We ran HSE06-D3(BJ)//r2SCAN+rVV10 with a CCSD(T) cluster correction on the reaction N-H* + GaMe3 → N-GaMe2* + CH4 (first ligand exchange) on Si(100)-(2×1) with one Si–NH$_{2}$ and one Si–H on every dimer (same-side NH$_{2}$ ordering along the row) (lateral cell size 1.18 nm²) (remark: r2SCAN+rVV10 missed its lab check on barriers) and found that its energy barrier relative to the adsorbed reactants is 1.49 eV, its transition-state energy relative to the separated reactants is 0.43 eV, its reverse activation barrier E$_{a}$,r with respect to the adsorbed products is 2.16 eV and its overall barrier for reaction and desorption, taken as the largest uphill energy difference from any earlier to any later state is 1.49 eV.
We ran HSE06-D3(BJ)//r2SCAN+rVV10 on the etch step (*O)3Si(OH) + HCl(g) → (*O)3SiCl + H2O(g) (HCl replacing OH) on a-SiO$_{2}$ slab carrying 1.4 free OH per nm² of surface (initial coordination shell of the reacting Si: 4 O at 1.62, 1.63, 1.65 and 1.66 Å, scissile bond 1.62 Å, supercell area 1.45 nm²) (remark: r2SCAN+rVV10 missed its lab check on barriers; one patch of a glass that a learned potential made; one site of one small amorphous model; the surface is metastable, as it has a lower form) and found that its activation barrier relative to the adsorbed reactants is 1.12 eV, its transition-state energy relative to the separated reactants is 0.72 eV and its reverse activation barrier with respect to the adsorbed final state is 0.69 eV.
When the reaction N-Zr(NMe2)3* + NH3 → N-Zr(NH2)(NMe2)2* + HNMe2 (co-reactant's ligand exchange; following N-H* + Zr(NMe2)4 → N-Zr(NMe2)3* + HNMe2; the grafted Zr is bonded to one NH and one NH2 of the surface) on β-Si3N4(0001) with 6.0 NH2 and 6.0 NH per nm² (1.50 nm² cell) is calculated with ωB97M-V//r2SCAN+rVV10 (remark: r2SCAN+rVV10 missed its lab check on barriers; the saddle covers only part of the step), the activation barrier relative to the adsorbed state is 1.13 eV, the transition-state energy relative to the separated reactants is 0.48 eV and the E$_{b}$,rev referenced to the adsorbed products is 0.93 eV.
When the etch step (*Ge)(*Si)SiCl2 + Cl(g) → (*Si)SiCl3 + *Ge• (Cl• breaking the Si-Ge back bond, from the Si side; once the site has reacted with 1 Cl2) on Si0.5Ge0.5(100)-(2×1), with one Cl on each dimer atom (1.22 nm² cell) is calculated with RPBE//r2SCAN+rVV10 (remark: r2SCAN+rVV10 missed its lab check on barriers; includes the strain of a crowded layer; its electronic state is in doubt; one random arrangement of the alloy; semilocal DFT tends to lower or remove radicals' barriers; the saddle covers only a later part of the step), the reaction barrier with respect to the path's starting point is 0.00 eV and the overall barrier (largest rise from any state to a later one) is 0.00 eV.
We ran r2SCAN on r2SCAN+rVV10 geometries on the reaction Hf-O + NH3 → Hf-NH2 + H-O of one molecule with one Hf-O bond in HfO$_{2}$ (amorphous) (one representative bond of length 2.2 Å between the attacked Hf (bound to 6 O) and the departing O (bound to 4 Hf, at 99°, 102° and 105° to the bond)) (remark: barely checked against measurements; a learned potential made the glass; other bonds change too; probably about 0.2 eV too low, to judge by coupled cluster on molecules; the search is unsure in glasses with a metal; includes the molecule's move from another atom, where it may react more easily; the attacked bond doesn't fully break) and found that its ΔE‡ relative to the molecule's lowest minimum beside the bond is 3.09 eV.
When the reaction C4H12NSi* + H2 → C4H13NSi + H* at a full inhibitor layer of bis(dimethylamino)dimethylsilane (bound by SiMe2(NMe2)2 + H* → SiC4H12N* + C2H7N; 1.8 per nm²) on amorphous Al$_{2}$O$_{3}$ with 7.2 OH/nm² (slab cell with a surface area of 1.11 nm²) is calculated with r2SCAN+rVV10 (remark: this method missed its lab check on layers' densities and losses; one patch of a glass that a learned potential made; the slab has a lower form), the activation energy from the adsorbed state is 2.56 eV, the transition-state energy relative to the separated reactants is 2.46 eV, the adsorbed-product state energy with respect to the isolated reactants is 1.44 eV, the overall reaction energy, separated reactants to separated products is 2.18 eV, the overall energy change from isolated reactants to isolated products (with annealing of the surface) is 2.03 eV and the desorption energy of the gaseous by-product is 0.74 eV.